Simulation summary

Na3Cl2I in P-3m1, under +2.4% of biaxial strain in the (0001) plane (on the ordered crystal's own axes) by PW91 → calculated largest spacing between adjacent energy levels near the Fermi level 3.173 eV, calculated electronic gap between occupied and empty levels 3.173 eV